Calculated properties

## fluorinated m-HfO<sub>2</sub>(001) with 7.6 bridging F/nm², surface Hf atom (bonded to 4 O and 2 F, and to N of the adsorbate; 1.1 Å below the adsorbate-free surface's top heavy atom) beside intact adsorbed N2, θ = 0.95 nm⁻²
HSE06 ΔSCF on r²SCAN+rVV10 geometries results
remark: its lab check passed, but had no case like this; one of several forms of this termination; the surface is metastable, as it has a lower form; its calibration, in a metal, may not carry over; less sure for a transition metal in a compound
BE(Hf 4f7/2) relative to E<sub>vac</sub> of the surface prior to adsorption (single-line experimental calibration): 22.81 eV